trigonal AcLi$_2$NaP$_2$ (space group P$\bar{3}$m1, trigonal), -1.6% uniaxial strain along [0001] by HSE06 => ⟨ε$_⊥$⟩ 0.312 %
hexagonal tin monocarbide (space group P6$_3$mc, hexagonal), +0.8% uniaxial strain along [11-20] by r2SCAN => ⟨ε$_⊥$⟩ -0.164 %
rhombohedral Al$_7$As$_4$Sb$_3$ (space group R3, rhombohedral), +1.6% uniaxial strain along [0001] by HSE06 => ⟨ε$_⊥$⟩ -0.312 %
tetragonal Ag$_2$TaHf$_5$ (space group P$\bar{4}$m2, tetragonal), +1.2% uniaxial strain along [001] by r2SCAN => ⟨ε$_⊥$⟩ -0.264 %
hexagonal SrNaSb (space group P6$_3$/mmc, hexagonal), +0.5% uniaxial strain along [1-100] by HSE06 => ⟨ε$_⊥$⟩ -0.216 %
γ-Nb$_4$N$_3$ (space group I4/mmm, tetragonal), -0.75% uniaxial strain along [110] by r2SCAN => ⟨ε$_⊥$⟩ 0.208 %
trigonal CrMo$_2$W$_2$N$_5$ (space group P3m1, trigonal), -0.75% uniaxial strain along [0001] by r2SCAN => ⟨ε$_⊥$⟩ 0.206 %
Nb5Mo3 (space group P4/mmm), -1.6% uniaxial strain along [001] by r2SCAN => ⟨ε$_⊥$⟩ 0.415 %
AlB2-type plutonium diboride, +2% uniaxial strain along [0001] by PBEsol (remark: not the ground state) => ⟨ε$_⊥$⟩ -0.510 %
Au3Cd (space group I4/mmm), +1% uniaxial strain along [110] by r2SCAN => ⟨ε$_⊥$⟩ -0.410 %
PdCu8 (space group I4/mmm), -1.2% uniaxial strain along [001] by r2SCAN => ⟨ε$_⊥$⟩ 0.538 %
trigonal SnW$_2$TaS$_8$ (space group P3m1, trigonal), +1% uniaxial strain along [11-20] by r2SCAN+D3(BJ) => ⟨ε$_⊥$⟩ -0.206 %
Zr2Mo2CrC5 (space group R3m), -1% uniaxial strain along [0001] by r2SCAN => ⟨ε$_⊥$⟩ 0.249 %
tetragonal In$_2$Zn$_5$S$_8$ (space group I$\bar{4}$m2, tetragonal), +1.6% uniaxial strain along [110] by HSE06 => ⟨ε$_⊥$⟩ -0.530 %
tetragonal SrHfO3 (space group I4/mcm), +1.5% uniaxial strain along [110] by HSE06 => ⟨ε$_⊥$⟩ -0.257 %
NbAs (space group I41md), -2.25% uniaxial strain along [110] by r2SCAN => ⟨ε$_⊥$⟩ 0.581 %